Computed values

## Si0.5Ge0.5(100) (2×1), H-capped on every dimer atom, with 13.1 nm⁻² of extra O added, recoil ejection of OH from the surface, kick along the outward normal to the group OH as a whole, which has 1 O-Si bond to the surface and whose O lies 0.26 Å below the highest atom, 1.22 nm² cell at 0 K
r2SCAN results
remark: not checked against measurements
energy cost of removing a neutral OH group with both fragment and surface held rigid: 5.85 eV

## amorphous HfO2, OH-terminated at 6.7 per nm², recoil ejection of O from the surface, kick along the outward normal to the O atom, which has 3 O-Hf bonds to the surface and lies 3.17 Å below the highest atom, 1.19 nm² cell at 0 K
PBEsol on r²SCAN geometries results
remark: not checked against measurements; a learned potential made the glass
unrelaxed removal energy of neutral O (all atoms fixed): 10.10 eV

## restructured form of amorphous InGaZnO4 with OH, recoil ejection of H from the surface, kick along the outward normal to the H atom, which has 1 H-O bond to the surface and is outermost, 1.16 nm² cell at 0 K
r²SCAN+rVV10 on r²SCAN geometries results
remark: not checked against measurements; a learned potential made the glass
unrelaxed removal energy of neutral H (all atoms fixed): 5.15 eV

## fluorinated alpha-Al2O3 (0001) with 15.3 bridge-bonded F/nm², recoil ejection of O from the surface, kick 50° from the outward normal at a random open azimuth to the O atom, which has 4 O-Al bonds to the surface and lies 2.07 Å below the highest atom, 1.37 nm² cell at 0 K
PBEsol on r²SCAN geometries results
remark: not checked against measurements
unrelaxed removal energy of neutral O (all atoms fixed): 10.42 eV

## HF-modified H-Si(110) (originally one H on each top Si, 3.2 HF/nm² added), recoil ejection of H from the surface, kick along the outward normal to the H atom, which has 1 H-Si bond to the surface and lies 0.03 Å below the highest atom, 1.25 nm² cell at 0 K
PBEsol on r²SCAN geometries results
remark: the same calculation in r2SCAN missed its lab check on differences between elements' cohesive energies
unrelaxed removal energy of neutral H (all atoms fixed): 3.86 eV

## Mo(110), with half a layer of O in threefold hollows (2×1), then modified (added Cl: 7.2 per nm²), recoil ejection of Cl from the surface, kick along the outward normal to the Cl atom, which has 3 Cl-Mo bonds to the surface and is outermost, 1.12 nm² cell at 0 K
r²SCAN+rVV10 on r²SCAN geometries results
remark: the same calculation in r2SCAN missed its lab check on differences between elements' cohesive energies
unrelaxed removal energy of neutral Cl (all atoms fixed): 3.28 eV

## Cl-Ge(100)(2×1) with one Ge-Cl bond on each dimer atom, recoil ejection of GeCl from the surface, kick 50° from the outward normal at a random open azimuth to the group GeCl as a whole, which has 3 Ge-Ge bonds to the surface and whose Ge lies 2.03 Å below the highest atom, 1.28 nm² cell at 0 K
r²SCAN+rVV10 on r²SCAN geometries results
remark: the same calculation in r2SCAN missed its lab check on differences between elements' cohesive energies
energy cost of removing a neutral GeCl group with both fragment and surface held rigid: 5.09 eV

## a-Si2N2O bearing 1.7 NH2, 3.4 OH and 3.4 NH per nm², recoil ejection of H from the surface, kick along the outward normal to the H atom, which has 1 H-O bond to the surface and lies 1.06 Å below the highest atom, 1.18 nm² cell at 0 K
r²SCAN+rVV10 on r²SCAN geometries results
remark: not checked against measurements; a learned potential made the glass
unrelaxed removal energy of neutral H (all atoms fixed): 5.36 eV

## 4H SiC (0001) slab with one H on every top Si atom, recoil ejection of SiH from the surface, kick 50° from the outward normal at a random open azimuth to the group SiH as a whole, which has 3 Si-C bonds to the surface and whose Si lies 1.49 Å below the highest atom, 0.98 nm² cell at 0 K
PBEsol on r²SCAN geometries results
remark: not checked against measurements
energy cost of removing a neutral SiH group with both fragment and surface held rigid: 10.71 eV

## TiN(100) after 2.8 per nm² N-to-3 F replacements on the bare surface, recoil ejection of F from the surface, kick along the outward normal to the F atom, which has 4 F-Ti bonds to the surface and lies 2.13 Å below the highest atom, 0.71 nm² cell at 0 K
RPBE on r²SCAN geometries results
remark: not checked against measurements
unrelaxed removal energy of neutral F (all atoms fixed): 5.57 eV

## bare (0001) surface of β-Si3N4 in a reconstructed form, recoil ejection of Si from the surface, kick along the outward normal to the Si atom, which has 4 Si-N bonds to the surface and lies 0.61 Å below the highest atom, 1.50 nm² cell at 0 K
PBEsol on r²SCAN geometries results
remark: not checked against measurements
unrelaxed removal energy of neutral Si (all atoms fixed): 15.07 eV

## monolayer of MoS2, then modified (S replaced by 2 O: 5.7 per nm²), recoil ejection of Mo from the surface, kick along the outward normal to the Mo atom, which has 3 Mo-S and 3 Mo-O bonds to the surface and lies 3.67 Å below the highest atom, 1.40 nm² cell at 0 K
r2SCAN results
remark: not checked against measurements
unrelaxed removal energy of neutral Mo (all atoms fixed): 13.15 eV

## (0001)-oriented ruthenium with 1.3 × 10¹⁴ sulfur atoms/cm² added to its bare surface, recoil ejection of S from the surface, kick along the outward normal to the S atom, which has 3 S-Ru bonds to the surface and is outermost, 0.76 nm² cell at 0 K
r2SCAN results
remark: this method missed its lab check on differences between elements' cohesive energies
unrelaxed removal energy of neutral S (all atoms fixed): 6.06 eV

## AlN(0001) with 0.75 ML NH2 and 0.25 ML NH3 on top Al sites, recoil ejection of Al(NH2) from the surface, kick along the outward normal to the group Al(NH2) as a whole, which has 3 Al-N bonds to the surface and whose Al lies 2.42 Å below the highest atom, 1.00 nm² cell at 0 K
HSE06 on r²SCAN geometries results
remark: not checked against measurements
energy cost of removing a neutral Al(NH2) group with both fragment and surface held rigid: 9.56 eV

## fluorinated monoclinic ZrO2(001) with a bridging-F coverage of 7.5 nm⁻², recoil ejection of ZrF2 from the surface, kick along the outward normal to the group ZrF2 as a whole with ligands that it shared with its neighbours, which has 4 Zr-O and 2 F-Zr bonds to the surface and whose Zr lies 1.14 Å below the highest atom, 1.07 nm² cell at 0 K
r2SCAN results
remark: not checked against measurements
energy cost of removing a neutral ZrF2 group with both fragment and surface held rigid: 16.88 eV

## fluorinated MgO(111), with 13.1 bridging F per nm², recoil ejection of Mg from the surface, kick along the outward normal to the Mg atom, which has 3 Mg-O and 3 Mg-F bonds to the surface and lies 0.96 Å below the highest atom, 0.91 nm² cell at 0 K
r²SCAN+rVV10 on r²SCAN geometries results
remark: not checked against measurements
unrelaxed removal energy of neutral Mg (all atoms fixed): 12.80 eV

## (111)-oriented aluminum with 3.6 × 10¹⁴ fluorine atoms/cm² added to its bare surface, recoil ejection of AlF from the surface, kick along the outward normal to the group AlF as a whole, which has 3 Al-Al and 2 Al-F bonds to the surface and whose Al lies 1.57 Å below the highest atom, 0.83 nm² cell at 0 K
r²SCAN+rVV10 on r²SCAN geometries results
remark: the same calculation in r2SCAN missed its lab check on differences between elements' cohesive energies
energy cost of removing a neutral AlF group with both fragment and surface held rigid: 3.97 eV

## (110)-oriented tungsten with 1.2 × 10¹⁴ oxygen atoms/cm² added to its bare surface, recoil ejection of WO from the surface, kick along the outward normal to the group WO as a whole with ligands that it shared with its neighbours, which has 10 W-W and 2 O-W bonds to the surface and whose W lies 1.16 Å below the highest atom, 0.85 nm² cell at 0 K
r2SCAN results
remark: this method missed its lab check on differences between elements' cohesive energies
energy cost of removing a neutral WO group with both fragment and surface held rigid: 12.69 eV

## α-quartz SiO2(0001) with 9.7 geminal silanols per nm², then modified (added HF: 0.7 per nm²), recoil ejection of SiF(OH) from the surface, kick along the outward normal to the group SiF(OH) as a whole, which has 2 Si-O bonds to the surface and whose Si lies 3.17 Å below the highest atom, 1.44 nm² cell at 0 K
HSE06 on r²SCAN geometries results
remark: not checked against measurements
energy cost of removing a neutral SiF(OH) group with both fragment and surface held rigid: 10.83 eV

## bare (110) surface of rutile TiO2, recoil ejection of O from the surface, kick along the outward normal to the O atom, which has 2 O-Ti bonds to the surface and is outermost, 1.15 nm² cell at 0 K
RPBE on r²SCAN geometries results
remark: not checked against measurements
unrelaxed removal energy of neutral O (all atoms fixed): 7.58 eV

## fluorinated bixbyite In2O3(111), with 10.1 F per nm², recoil ejection of O from the surface, kick along the outward normal to the O atom, which has 4 O-In bonds to the surface and lies 2.36 Å below the highest atom, 1.78 nm² cell at 0 K
r²SCAN+rVV10 on r²SCAN geometries results
remark: not checked against measurements
unrelaxed removal energy of neutral O (all atoms fixed): 6.97 eV

## (111)-oriented copper with 9.1 × 10¹⁴ chlorine atoms/cm² added to its bare surface, recoil ejection of CuCl from the surface, kick along the outward normal to the group CuCl as a whole with ligands that it shared with its neighbours, which has 9 Cu-Cu, 2 Cu-Cl and 2 Cl-Cu bonds to the surface and whose Cu lies 1.60 Å below the highest atom, 0.66 nm² cell at 0 K
PBEsol on r²SCAN geometries results
remark: the same calculation in r2SCAN missed its lab check on differences between elements' cohesive energies
energy cost of removing a neutral CuCl group with both fragment and surface held rigid: 4.54 eV

## GaN(10-10) terminated by one OH per surface Ga atom and one H per surface N atom, recoil ejection of Ga(OH) from the surface, kick along the outward normal to the group Ga(OH) as a whole, which has 3 Ga-N bonds to the surface and whose Ga lies 2.15 Å below the highest atom, 0.99 nm² cell at 0 K
PBEsol on r²SCAN geometries results
remark: not checked against measurements
energy cost of removing a neutral Ga(OH) group with both fragment and surface held rigid: 7.39 eV